Calculated properties

compound; symmetry; system; method; remark; result
cubic PdSbF₆; Fm3̄m; (001) facet, slab thickness = 12.5 Å; HSE; -; work function 6.5 eV
CeNiAlSi3; Cmcm; -; PET-OMat-S (machine-learned potential); doubtful: it relaxed to a cell whose proportions differ from the given one's by over 8%; bulk modulus K 98 GPa
tetragonal AuPdSb₄; P4/mmm; -; HSEsol; -; calculated electronic band gap 0.0 eV
tetragonal Ta₂TiGe₂; P4/mbm; (100) facet, slab thickness = 13.4 Å; GGA-PBEsol; -; specific surface energy 2.6 J m-2
tetragonal Rh₂Mg₂Sr; I4/mmm; -; HSE12s; -; bulk modulus K 70 GPa
Zr3Au2Zn4; -; (001) film, about 14 Å thick ({10-11} on the underlying hexagonal axes), with Mg for the outermost Zn; GGA-PBEsol; -; "mean nearest-neighbour (NN) spacing 2.672 Å; vertical height h between the lowest and highest atoms 13.26 Å; nearest-neighbor distance between a substituted site and the rest of the film 2.719 Å"
tetragonal TiZr₂O₆; P4₂/mnm; (100) facet, slab thickness = 7.1 Å; HSE; -; "mean nearest-neighbour (NN) spacing 1.940 Å; slab thickness d between the centres of the outermost atoms 6.896 Å; shortest interatomic distance d_min 1.810 Å"
monoclinic V₄HgZn₃O₁₄; C2; -; r²SCAN; -; "energy at which optical absorption first reaches 10 per micrometre 2.863 eV; reflectance R at λ = 589 nm 18.76 %; refractive index at a wavelength of 589 nm 2.528; extinction coefficient κ (λ = 589 nm) 0.000; refractive index at a wavelength of 193 nm 1.877; extinction coefficient κ (λ = 193 nm) 1.400"
monoclinic Pd₃PtSb; C2/m; -; r²SCAN; -; electronic DOS in a window of about ±0.4 eV centered on the Fermi energy 0.591 states/eV per atom
TiRuAl5; P4/mmm; Au substituting for Ru, 1 in 4; r²SCAN+SOC; -; electronic DOS in a window of about ±0.4 eV centered on the Fermi energy 0.396 states/eV per atom
Ru3PtGa4; R-3m; (10-10) surface, 3.7 Å film; r²SCAN+D3(BJ); doubtful: it includes the strain energy of another functional's geometry; specific surface energy 2.3 J m-2
orthorhombic ordered Mg₃Si₀.₅Ge₁.₅; Amm2; -; r²SCAN; -; formation energy -0.1 eV atom⁻¹